Calculated properties

DFT-PBEsol predicts that SnGe3Si10 [R3m] (-1% biaxial strain in the (0001) plane) has a computed Eg of 0.00 eV.